Simulation summary

Substitutional Ir on the Al site in YAG (yttrium aluminium garnet) (space group Ia-3d) (substitutional site 16a, coordination number 6 with O ligands, mean bond length at the site 1.92 Å) was studied in DFT-r2SCAN, where its nearest-neighbour Ir–O distance, charge state +2 equals 1.97 Å, its iridium displacement from the lattice site in the +2 charge state equals 0.00 Å, its nearest-neighbour Ir–O distance, charge state +1 equals 2.00 Å, its iridium displacement from the lattice site in the +1 charge state equals 0.00 Å, its nearest-neighbour Ir–O distance, charge state 0 equals 2.08 Å and its iridium displacement from the lattice site in the 0 charge state equals 0.00 Å.